Simulation summary

| Crystal | Space group | Case | Method | Sn isomer shift δ (vs. CaSnO₃ or SnO₂) [mm/s] | Sn quadrupole splitting [mm/s] | Electric field gradient V_zz at Sn [×10²¹ V/m²] | EFG asymmetry parameter η at the Sn site |
|---|---|---|---|---|---|---|---|
| Mg₅Ag₆Sn | Cmmm | 119Sn Mössbauer effect | r²SCAN | 1.90 | -0.16 | 1.85 | 0.69 |